Computed values

bare molybdenum(110), reaction [O]* + Mo(CO)6 → [O]Mo(CO)5* + CO at a full inhibitor layer of CF3COOH (bound by CF3COOH → C2OF3* + O* + ½ H2; 3.9 per nm²), in-plane cell area 1.54 nm², pressure of the gas 10 Pa | transition-state theory on optB88-vdW//r2SCAN+rVV10 (remark: not checked against measurements; with estimated vibrations) | log10 of the site-normalized net reaction rate in s⁻¹ at 150 °C, with competing channels neglected -19.7 | log10 of the site-normalized net reaction rate in s⁻¹ at 250 °C, with competing channels neglected -16.6 | log10 of the site-normalized net reaction rate in s⁻¹ at 350 °C, with competing channels neglected -14.5
RuSn2 (space group I4/mcm), r2SCAN structure | LAK + Boltzmann transport with a constant relaxation time (remark: the same calculation in r2SCAN missed its lab check on Hall coefficients for a constant mean free path; a component's sign depends on the scattering that is assumed) | low-field ordinary Hall constant at 295 K for a field applied along the a direction (positive if hole-like) 2.28 ×10⁻¹⁰ m³/C | low-field ordinary Hall coefficient R_H at 295 K for B ∥ c 0.879 ×10⁻¹⁰ m³/C | directionally averaged low-field Hall coefficient R_0 at T = 295 K 1.81 ×10⁻¹⁰ m³/C
the aqueous cleavage of the Si-O bond of Si(CH3)2(OH)-OH (a cluster model of a low-k organosilicate) by HF, 3 further explicit waters, etchant at 1 mol/L, associative path | ωB97M-V/SMD//B3LYP-D4 (remark: this method missed its lab check) | G_rel of the reactant complex (RC) at 25 °C, with the infinitely separated reactants set to zero 21.5 kJ/mol | ΔG(separated reactants → TS1) for Si-F formation with 3 H transfers at 25 °C 86.9 kJ/mol | free energy of the adduct intermediate relative to the isolated reactants at 25 °C 85.8 kJ/mol | ΔG(separated reactants → product complex) at 25 °C -4.9 kJ/mol
the reaction N2* → 2 N* on N/Ti-terminated TiN(100) | harmonic transition-state theory on rev-vdW-DF2 (remark: this method missed its lab check on barriers; a much lower path may exist) | log10 of the forward rate coefficient in s⁻¹ at 200 °C -26.2 | log10 of the forward rate coefficient in s⁻¹ at 300 °C -19.7 | log10 of the forward rate coefficient in s⁻¹ at 400 °C -15.1 | log10 of the reverse rate constant in s⁻¹ at 300 °C, per site at unit coverages 3.8 | log10 of the reaction probability per incident gas molecule at 300 °C -30.9
gaseous PtH2, name: platinum dihydride | ωB97X-D3(BJ) | distance from central Pt to ligand H 1.512 Å | H–Pt–H angle 85 °
bare Cu(111), HfCl4 adsorbed on a full inhibitor layer of iodoethane (bound by EtI → C2H5* + I*; 2.7 per nm²), less one molecule per cell,, 1.48 nm² cell | transition-state theory on optB88-vdW//r2SCAN+rVV10 (remark: not checked against measurements; with estimated vibrations) | activation energy for molecular desorption from the Arrhenius equation at 250 °C 1.02 eV | log10 of the molecular desorption rate constant in s⁻¹ at 150 °C 4.7 | log10 of the molecular desorption rate constant in s⁻¹ at 250 °C 7.0 | log10 of the molecular desorption rate constant in s⁻¹ at 350 °C 8.6
bare RuAl(110), Ru atom (bonded to 7 C, and to 2 Al of the surface) of intact adsorbed tricarbonyl(2,3-dimethylbutadiene)ruthenium, coverage 1.00 per nm² | r2SCAN on r2SCAN+rVV10 geometries (remark: at best metastable, as a reacted form is lower) | ground-state q_Bader(Ru) 0.24 e | net Bader charge of the core-ionized ruthenium atom, core-hole charge included -0.04 e | ΔN_Bader of the adsorbate (core-hole state minus ground state, overestimates charge transfer) 0.91
4H-SiC (space group P63mc), interstitial Rh, in its lowest form at each charge | r2SCAN (remark: not checked against measurements) | lowest diagonal component of the elastic dipole tensor in its principal axes, for charge state -1 and a Fermi level at the valence band edge (positive if it swells the crystal) 23.1 eV | intermediate principal value of the force dipole tensor (elastic dipole, positive for dilation of the crystal) in the -1 charge state, E_F at the valence band top 23.1 eV | largest elastic dipole eigenvalue at charge -1, Fermi energy at the valence-band maximum (positive if the lattice expands) 27.8 eV
intermediate (IM) on the aqueous-phase pathway for Al–N bond breaking by NH3 in the Al(OH)2(H2O)-NHAl(OH)2(H2O) cluster model of AlN, 3 further explicit waters, etchant at 1 mol/L, a path on which the metal first binds the new group; at this point: with the bond whole and a new group other than water on the metal | ωB97M-V/SMD//B3LYP-D4 | Al–N(leaving group) Wiberg bond index 0.44 | IAO charge on the central Al atom 1.47 e | q_IAO(leaving N) -1.05 e
non-crystalline SiO2 with 4.1 surface OH groups per square nanometer, reaction O-H* + Mo(NtBu)2(NMe2)2 → O-Mo(NtBu)(NHtBu)(NMe2)2* (Mo(NtBu)2(NMe2)2 = bis(tert-butylimido)bis(dimethylamido)molybdenum), in-plane cell area 1.45 nm², pressure of the gas 10 Pa | transition-state theory on r2SCAN+rVV10 (remark: this method missed its lab check on sticking probabilities; a lower path may exist; one patch of a glass that a learned potential made; the adsorbed and transition states count from slightly different forms of the surface; the reference surface relaxed to a lower form; the slab has a lower form; with estimated vibrations) | log10(A / s⁻¹) for the reaction from the adsorbed state at 250 °C 9.3 | log10 of the surface reaction rate constant relative to the adsorbed state, k in s⁻¹, T = 250 °C 8.7
AlMe3 adsorbed on amorphous Si2N2O with 1.7 NH2, 3.4 OH and 3.4 NH per nm², molecular adsorption, coverage 0.85 nm⁻² | rev-vdW-DF2//r2SCAN+rVV10 (remark: not checked against measurements; one small patch, and a learned potential made the glass; the surface is metastable, as it has a lower form) | E_ads (vs. ½ Al2Me6) -0.79 eV
a-InGaZnO4 at a low density of 5.24 g/cm³, O atom (bonded to 3 In and 1 Ga; 3.60 Å from the defect) at interstitial H (charge -1; as a hydroxyl; nearest metals Zn at 2.4 Å, In at 2.7 Å, Zn at 2.8 Å, In at 2.9 Å and In at 2.9 Å) | r2SCAN (remark: not checked against measurements; a learned potential made the glass; it may ionize in a larger cell; metals trap two of the electrons, and in HSE06 such forms are almost never as stable as charge +1; without the cell's charged background, about 0.2 eV higher per unit of positive charge; with the core hole its sign may differ) | initial-state ΔBE(O 1s) vs. the O mean in the defect-free film 0.30 eV | initial-state ΔBE(O 1s) vs. the same atom without the defect -0.05 eV
unsupported 8-cation-layer (101) slab cleaved from ferroelectric o-HfO2 (Pca21), polar c axis, 1 O replaced by N on the positive surface and 1 by F on the negative surface per 36 Å² cell | HSE06 on r2SCAN+rVV10 geometries (remark: not checked against measurements; the k-mesh can miss a band edge) | bulk-referenced electron affinity (positive polarization face) 1.52 eV | electron affinity from the bulk CBM at the negative polar surface 2.25 eV
Nb on Pt's site in free-standing monolayer 1T-PtSe2 | r2SCAN+rVV10 (remark: not checked against measurements) | formation energy when neutral (from bcc Nb and fcc Pt) -0.75 eV
dissociative electron attachment to gas-phase Sc(SiH3)3 producing Sc(SiH3)2⁻ and SiH3 | ωB97M-V//ωB97X-D3(BJ) (remark: not checked against measurements; a ground state's spin is unsure; spin-contaminated) | thermodynamic threshold (T = 0 K) 0.69 eV
diffusion of the Si self-interstitial along the (114)[1-10] symmetric tilt grain boundary in C11b MoSi2 | RPBE (remark: not checked against measurements) | ΔE_seg (reference: same defect in bulk MoSi2, negative = segregation favored) -3.58 eV